We ran HSE06 ΔSCF on r2SCAN geometries on carbon substituting for nitrogen adjacent to carbon substituting for silicon (CN–CSi) in β-Si$_3$N$_4$ [No. 176] (charge -1, on the N site with 3 Si at 1.73 to 1.74 Å, atom: Si with 3 N at 1.73 to 1.75 Å and 1 C at 1.81 Å, 1.8 Å from the defect) (remark: such values missed their lab check; the frozen core may make Si's shifts 10 to 20% too large) and found that its core-level Si 2p binding-energy shift (relative to the perfect crystal) is -1.05 eV.
When an adsorbed Zn monomer on fully H-capped Si(111) (one H per topmost Si) (unreacted with the surface) is calculated with r2SCAN+rVV10 (remark: this method missed its lab check), the binding energy against the free atom (positive if bound) is 0.10 eV.